Computed values

rev-vdW-DF2 predicts that the dissociation of adsorbed CH₂NC into adsorbed CH₂ and CN on Ni/Si-terminated NiSi(010) (lattice parameters b < a < c) has a breaking N-C bond distance at the TS of 2.37 Å, a ν‡ (magnitude of the imaginary frequency, fixed slab) of 195 cm^-1, a net adsorbate charge at the transition state from Bader analysis of -2.12 e and a zero-point energy correction to the forward activation energy of -0.12 eV.
DFT-PBEsol gives rock salt AlN with Yb on 16.7% of the cation sites (stress-free, one quasi-random Al40Yb8N48 cell) (remark: not checked against measurements) an a-axis lattice constant of 4.206 Å.
LAK gives interstitial O in a stack of monoclinic HfO2(010) between Pt(111) electrodes (1.9 Å from the electrode's outer plane at interface 2, 9.4×10¹³ per cm²) (remark: one site in one model; run without spin; not checked against measurements) an E_f at the electrode's EF (O₂ molecule reference) of -2.49 eV.
ωB97X-D3(BJ) gives gaseous SiOF(OH)⁻ (doublet, anion of: fluoro(hydroxo)oxosilicon) an integrated spin density on the F atom (Hirshfeld partitioning) of 0.07 and an unpaired spin population on the hydroxyl ligand from Hirshfeld analysis of 0.09.
rev-vdW-DF2 gives the splitting of surface-bound MoF₅ into adsorbed MoF₄ and one fluorine adatom on the silicon-terminated (112) face of tetragonal MoSi₂ precovered with 7.3 hydrogen atoms per square nanometer (surface cell area 1.24 nm²) (remark: this method missed its lab check on clean surfaces' barriers; the layer rearranges into a higher form than its reference, and a lower one may exist; no saddle, as the path falls straight to the products; further bonds break past the saddle) an Ea,app along the proposed path (gas-phase reactant as reference) of -2.25 eV.
DFT-r2SCAN gives a copper-for-gallium substitution (Cu_Ga) in β-Ga₂O₃ (energetically preferred configuration in each charge state) (remark: the supercell may bias an open shell's anisotropy; not checked against measurements) a P_min (q = +1, EF at VBM), lowest principal value of the elastic dipole tensor Pij (P > 0 for expansion) of -1.5 eV, an intermediate principal double-force moment of the defect (elastic dipole, positive = expansive), charge +1, Fermi level at the top of the valence band of -0.6 eV and a P1 in the +1 charge state for EF = Ev (elastic dipole principal values ordered P1 ≥ P2 ≥ P3, positive for dilatation of the crystal) of 0.3 eV.
PBE0-D3(BJ) on r2SCAN+rVV10 geometries gives the reaction P-O + H2O → P-OH + H-O of one molecule with one P-O bond in amorphous phosphosilicate with a 1:8 phosphorus-to-silicon atom ratio (represented by Si₃₂P₄O₇₄) (one representative 1.54 Å P–O bond in a 157° P–O–Si linkage, with 4 O ligands on the attacked P and 1 P and 1 Si on the leaving O) (remark: the glass is a bond-switching model) a computed zone-center band gap of the bare supercell before adding the molecule of 7.85 eV, a computed cell bandgap at the Γ point with the molecule adjacent, prior to reaction of 7.86 eV and a computed cell bandgap at the Γ point after the reaction of 7.67 eV.
HSE06 on r2SCAN geometries gives an In atom (neighbours O at 2.10, 2.15, 2.16, 2.20, 2.25 and 2.46 Å; nearest metal In at 3.13 Å; 5.1 Å from the defect) at an O vacancy (charge +1; the missing O was bonded to 2 In and 1 Ga; nearest metals In at 1.8 Å, In at 2.1 Å, Ga at 2.6 Å, Ga at 3.2 Å and Ga at 3.4 Å) in amorphous indium gallium oxide with an atomic In:Ga ratio of 2:1 (remark: not checked against measurements; a learned potential made the glass; this method's Ga and In couplings were 30 to 70% too small in two measured radicals; the isotropic part lacks core polarization; this form is never the stable one in HSE06) an isotropic hyperfine interaction with the indium-115 nucleus of 129 MHz, a smallest-magnitude principal value of the ¹¹⁵In hyperfine tensor of 124 MHz, an A_mid(¹¹⁵In) (hyperfine principal value of intermediate magnitude) of 125 MHz and a largest-magnitude principal value of the ¹¹⁵In hyperfine tensor of 136 MHz.
harmonic transition-state theory on rev-vdW-DF2 predicts that RuO₄(ads) → RuO₃(ads) + O(ads) on Ru(0001) at a NH precoverage of 7.9 nm⁻² (surface cell area 1.02 nm²) (remark: this method missed its lab check on clean surfaces' barriers; the layer rearranges into a higher form than its reference, and a lower one may exist; may be too fast, as any rise to the separated fragments isn't counted) has a base-10 logarithm of the reaction probability per incident gas molecule at 300 °C, if not blocked by the layer of 0.0.
HSE06 ΔSCF on r2SCAN+rVV10 geometries predicts that a C atom (in C2H7AlN; bonded to 3 H and C) of the adsorbed product of the step N-AlEt2* + NH3 → N-AlEt(NH2)* + C2H6 (earlier: AlEt3 monomer binds at N-H and loses Et as C2H6) on AlN(10-10) with 1 ML of NH₂ on Al and 1 ML of H on N (1 ML = one per top-layer atom of that element) (surface concentration Γ = 1.08 nm⁻²) (remark: not checked against measurements; the product may have lower forms) has a ΔBE(C 1s) vs. C bonded to 3 H and C in AlEt3(g) of -1.17 eV.
rev-vdW-DF2 predicts that the dissociation of adsorbed MoOBr₂ into adsorbed MoOBr and Br on Mo/N-terminated β-Mo₂N(001) (remark: this method puts whole depositions too far uphill) has a surface reaction energy ΔE, each adsorbate in its own cell of -0.97 eV.
optB88-vdW//r2SCAN+rVV10 predicts that the reaction NH2* + aniline → NHPh* + NH3 on amorphous Si₃N₄ surface with 4.3 NH₂ nm⁻² and 4.3 NH nm⁻² (1.16 nm² supercell) (remark: not checked against measurements; its edge-sharing tetrahedra may be unusually reactive; one patch of a glass that a learned potential made; the slab has a lower form) has an energy of the adsorbed products relative to the separated reactants of -0.87 eV, a reaction energy including product desorption, relative to the separated reactants of -0.33 eV and a gaseous product desorption energy of 0.54 eV.